DFT results

Crystal  Space group  Method  Density [g/cm3]  Decomposition energy ΔEd (compound minus competing phases) [meV atom⁻¹]  Atomisation energy per atom [eV/atom]  Electronic DOS g(EF) [per eV per atom]
Zr3TiN4  Pm-3m  DFT-r2SCAN  6.80  63  7.00  0.37